{"formula": "C40H24CuN6O6", "sg": "#2", "xc": "r²SCAN+rVV10", "∂Eg/∂p [meV/GPa]": 11.8, "calculated band-gap deformation potential dE_g/d ln V [eV]": -0.15, "calculated logarithmic volume derivative of the minimum direct bandgap [eV]": -0.75, "B [GPa]": 12.6}
{"formula": "Cs2NiAtO6", "sg": "#12", "xc": "r²SCAN+U", "O 2p PDOS per atom integrated over occupied states": 4.9, "normalized first moment of the occupied O 2p projected density of states about the VBM [eV]": -2.05}
{"formula": "Ca3Zn2Al4", "sg": "#12", "xc": "r²SCAN", "unscreened intraband plasma energy [eV]": 3.42, "lowest unscreened intraband plasma energy over electric-field directions [eV]": 2.96, "lowest volume plasmon energy Ep [eV]": 12.69, "−Re(ε)/Im(ε) at a wavelength of 633 nm": 0.41, "percentage of solar radiation absorbed by an opaque slab [%]": 40, "T_lum (film thickness 10 nm) [%]": 25}
{"formula": "Ba2Pt3RhO12", "sg": "#166", "xc": "HSE", "calculated energy gap [eV]": 0.00}
{"formula": "Ag3AuF6", "sg": "#14", "xc": "r²SCAN shifted to the HSE06 gap", "calculated absorption threshold measured from the band-gap energy [eV]": 0.09, "absorption threshold for vertical transitions at α = 10 μm⁻¹ [eV]": 2.38, "direct absorption coefficient at 589 nm [per μm]": 0.00, "theoretical maximum power conversion efficiency of a 0.5 μm thick solar cell from direct absorption [%]": 17.1}
{"formula": "Cu11Ga9", "sg": "#10", "xc": "r²SCAN", "ΔEf [eV/atom]": -0.12}
{"formula": "CaRuSb", "sg": "#129", "xc": "r²SCAN", "first-neighbor distance r(Ru–Sb) [Å]": 2.65, "first-neighbor distance r(Ca–Ru) [Å]": 3.08}
{"formula": "Mg6IrAu5", "sg": "Cmmm", "xc": "r²SCAN", "σ_abs/V for a small spherical nanoparticle in water at λ = 400–700 nm [μm²/μm³]": 13, "σ_abs/V for a small spherical nanoparticle in water at λ = 700–1350 nm [μm²/μm³]": 2.7}
{"formula": "Ba4AgIn2", "sg": "#139", "xc": "r²SCAN", "calculated energy gap [eV]": 0.00}
{"formula": "AuIn8Sn2", "sg": "C2/m", "xc": "r²SCAN", "single-crystal elastic constant C46 [GPa]": -2.6}
{"formula": "Y2AgGa8", "sg": "#123", "xc": "r²SCAN", "R at λ = 450 nm [%]": 70, "R at λ = 550 nm [%]": 70, "R at λ = 633 nm [%]": 69, "R at λ = 650 nm [%]": 68}
{"formula": "BaZn3Sb3", "sg": "#176", "xc": "r²SCAN+rVV10", "mean net atomic charge of Ba from Bader analysis [e]": 1.30, "mean net atomic charge of Zn from Bader analysis [e]": 0.22, "mean net atomic charge of Sb from Bader analysis [e]": -0.65}
{"formula": "DyZnIn", "sg": "P63/mmc", "xc": "r²SCAN", "imaginary part of the interband dielectric function at 3 eV": 14, "imaginary part of the interband dielectric function at 5 eV": 7.9}
{"formula": "ZrPt3Zn2", "sg": "#164", "xc": "r²SCAN", "calculated band gap with SOC [eV]": 0.00}
{"formula": "La3Ru2Ga3", "sg": "#12", "xc": "r²SCAN", "CIELAB lightness L*": 79, "a* (CIELAB colour)": 0.00, "b* coordinate in CIELAB colour space": 3, "C* (CIELAB color)": 3}
{"formula": "Gd2Ge2O7 (gadolinium digermanate)", "sg": "#12", "xc": "r²SCAN shifted to the HSE06 gap", "static refractive index n(0)": 1.79, "high-frequency relative permittivity": 3.22, "refractive index at 589 nm": 1.82, "birefringence Δn at long wavelengths": 0.045, "birefringence at 589 nm": 0.047, "Vd": 50, "experiment": "Gd2Ge2O7 (phase not stated): refractive index = 1.922"}